DFT results

Calculations on ordered Sc<sub>4.5</sub>Al<sub>1.5</sub>N (P-3m1) (P = 12 GPa) with PBEsol yield a computed band gap of 0.00 eV.
With HSE06, we obtain for W<sub>6</sub>Cu<sub>7</sub> (R-3m) (+2% strain applied along the [1-100] axis) a computed band gap of 0.00 eV.
Calculations on P4Te3S3 (Cm) (on the lattice of As4Te3S3) with HSE06+D3(BJ) (remark: doubtful: a control may not isolate what it is meant to, or may not be quite as described) yield a computed band gap of 0.99 eV.
Calculations on Cs<sub>2</sub>LiMnCl<sub>6</sub> (Fm-3m) with PBEsol yield a computed band gap of 0.00 eV.
With WC, we obtain for LaBi (P4/mmm) (P = 6 GPa) a computed band gap of 0.00 eV. When LaBi (NaCl type, Fm-3m) at ambient pressure is measured, the band gap is 0 eV (a metal, no gap).
Calculations on SrLa<sub>2</sub>SnO<sub>6</sub> (R3) (ordered R3 structure with 40% unlike-atom pairs) with mBEEF (remark: doubtful: a label or description may not fit the structure that was computed) yield a computed band gap of 4.23 eV.
Calculations on InBN<sub>2</sub> (P3m1) (constrained to the GaBN<sub>2</sub> lattice) with QSGW yield a computed band gap of 3.28 eV.
With HSEsol, we obtain for Ge2BiSbTe5 (P1) a computed band gap of 0.25 eV.